r2SCAN+rVV10 gives ordered In0.25Ga0.75P0.25As0.75 (R3m) a calculated widest band gap in the vicinity of the Fermi level of 0.523 eV and a calculated ε(lowest unoccupied) − ε(highest occupied) of 0.523 eV.
r2SCAN meta-GGA predicts that the neutral Lu vacancy in KLuW2O8 (C2/c) (48 atoms/cell) has a total magnetic moment per cell of 3 μ_B and a largest atomic spin magnetic moment of 0.666 μ_B.
vdW-DF2 predicts that the ScFe6Ge4 (0001) surface (R-3m) (slab thickness = 13.1 Å) (remark: not the ground state) has a work function φ of 5.1 eV.
PET-OMat-S (machine-learned potential) gives Na3AgAu2C6 (C2/m) an enthalpy of formation of 0.2 eV atom⁻¹.
r2SCAN meta-GGA gives Cl substituting for S (next to 1 Sb) in Rb2Ba3Cu2Sb2S10 (P-1) (1 in 20) a substitution energy E_sub of -0.8 eV.
r2SCAN meta-GGA predicts that substitutional As on the S site in Ag2CdSnS4 (I-42m) (1/16 substitution) has a length of lattice vector a of 5.738 angstrom, a length of lattice vector c of 11.99 angstrom, a ⟨d⟩ from the doped site to its 4 NNs of 2.564 angstrom and a relative variation of the volume per atom of 0.397 %.
r2SCAN meta-GGA gives Ti2SiMoC4 (P3m1) a mean density of states in a window of roughly ±0.4 eV centred on E_F of 0.373 states/eV per atom.
r2SCAN meta-GGA predicts that Ru substituting for Ti in Ruddlesden-Popper Sr2TiO4 (I4/mmm) (1 in 5) has a length of lattice vector a of 3.908 angstrom, a length of lattice vector c of 12.56 angstrom, a ⟨d⟩ from the doped site to its 6 NNs of 1.982 angstrom and a relative variation of the volume per atom of 0.327 %.